First-principles data

At the harmonic transition-state theory on optB88-vdW//rev-vdW-DF2 level, the reaction Ta(NH2)Cl4* → Ta(NH2)Cl3* + Cl* on N-terminated ε-TaN(10-11) (remark: the same calculation in rev-vdW-DF2 missed its lab check on barriers) shows a log10(k_rev/s⁻¹) at 300 °C, per site at unit coverages of -0.7.

At the harmonic transition-state theory on rev-vdW-DF2 level, the reaction cyclo[CH(SiH3)CHCHCHCH]* → cyclo[CH(SiH2)CHCHCHCH]* + H* on Si/Ti-terminated C54-TiSi2(131) (axes a < b < c) (remark: this method missed its lab check on barriers; an adsorbate has partly split) shows a log10(k_rev/s⁻¹) at 300 °C, per site at unit coverages of 11.9.

According to harmonic transition-state theory on r2SCAN+rVV10//rev-vdW-DF2, the reaction Rh(acac)3* → Rh(CH3C(O)CHC(CH2)O)(acac)2* + H* on Rh(111) precovered with 23.5 B per nm² (1.57 nm² cell, acac: acetylacetonate) (remark: the same calculation in rev-vdW-DF2 missed its lab check on clean surfaces' barriers; the surface itself rearranges; the layer rearranges into a higher form than its reference, and a lower one may exist; the layer has a lower arrangement that the search missed; the search may have missed a lower arrangement of the layer; the slab's lower magnetic state isn't used) has a log10(k_rev/s⁻¹) at 300 °C, per site at unit coverages of -19.4.

At the harmonic transition-state theory on RPBE//rev-vdW-DF2 level, the dissociation step C₂H₆(a) → 2 CH₃(a) on IrSi(011) with an outermost Si layer (cell edges b < a < c) shows a log10(k_rev/s⁻¹) at 300 °C, per site at unit coverages of -11.8 and a log₁₀ of the surface reaction probability per collision from the gas phase at 300 °C of -20.4.